Crystal	Symmetry	Method	Computed electronic band gap [eV]
cubic PtTaTl	F-43m	DD-r2SCANH	1.30
monoclinic Ca2O3V	C2/m	HSE	2.90